Computed values

formula  functional  result
orthorhombic AlGaN<sub>2</sub>(010) [wurtzite (10-10)] covered by body-centered cubic Nb(100)  r²SCAN+rVV10  shortest interatomic distance across the interface 2.16 angstrom; interface dipole barrier -0.209 eV
cubic C(100) covered by face-centered cubic Al(100)  r²SCAN+rVV10  shortest interatomic distance across the interface 1.96 angstrom
R-3m PtTe(0001) on P-3c1 Mg4Nb2O9(0001)  r²SCAN+rVV10  shortest interatomic distance across the interface 2.96 angstrom; interface dipole barrier 0.435 eV
orthorhombic Sr<sub>2</sub>Ge(001) covered by fcc Cu(100)  r²SCAN+rVV10  shortest interatomic distance across the interface 2.54 angstrom; interface dipole barrier 2.39 eV
cubic AlP(100) covered by cubic ScAs(100)  r²SCAN+rVV10  shortest interatomic distance across the interface 2.68 angstrom; interface dipole barrier -0.903 eV
orthorhombic AlO<sub>2</sub>H(100) covered by cubic FeRh(100)  r²SCAN+rVV10  shortest interatomic distance across the interface 2.36 angstrom; interface dipole barrier 1.26 eV
SiO<sub>2</sub>(110) [I-42d] covered by orthorhombic GeS(001)  r²SCAN+rVV10  shortest interatomic distance across the interface 1.87 angstrom
I4/mmm VNi3(001) on F-43m BN(110)  r²SCAN+rVV10  shortest interatomic distance across the interface 1.90 angstrom; interface dipole barrier -0.320 eV
orthorhombic CdP<sub>2</sub>(100) covered by hexagonal Hf(0001)  r²SCAN+rVV10  shortest interatomic distance across the interface 2.50 angstrom; interface dipole barrier 0.754 eV
tetragonal MgF<sub>2</sub>(100) covered by face-centered cubic Al(111)  r²SCAN+rVV10  shortest interatomic distance across the interface 2.19 angstrom; interface dipole barrier -0.00250 eV
Fd-3m PrMg2(100) on Fm-3m SnF3(100)  r²SCAN+rVV10  shortest interatomic distance across the interface 1.88 angstrom; interface dipole barrier -1.30 eV
orthorhombic BaAu<sub>2</sub>P<sub>4</sub>(011) covered by cubic Si(111)  r²SCAN+rVV10  shortest interatomic distance across the interface 2.23 angstrom
Fm-3m ScS(100) on Fm-3m MgO(100)  r²SCAN+rVV10  shortest interatomic distance across the interface 2.23 angstrom; interface dipole barrier 0.896 eV
defect chalcopyrite ZnIn<sub>2</sub>Se<sub>4</sub>(100) covered by face-centered cubic Al(100)  r²SCAN+rVV10  shortest interatomic distance across the interface 2.42 angstrom; interface dipole barrier -1.01 eV
SiO<sub>2</sub>(101) [P4<sub>1</sub>2<sub>1</sub>2] covered by cubic Si(111)  r²SCAN+rVV10  shortest interatomic distance across the interface 1.65 angstrom; interface dipole barrier -2.19 eV
rhombohedral Th<sub>3</sub>N<sub>4</sub>(0001) covered by tetragonal Ta<sub>5</sub>Ge<sub>3</sub>(211)  r²SCAN+rVV10  shortest interatomic distance across the interface 1.96 angstrom; interface dipole barrier 1.09 eV